Q: What does r2SCAN+rVV10 give for Zn_Ag (site 2 of 2) in Ag3NbSe2Te2 [Cmm2] (1/12 substitution) (remark: doubtful: it includes the strain energy of another functional's geometry)?
A: The substitution energy is 0.01 eV.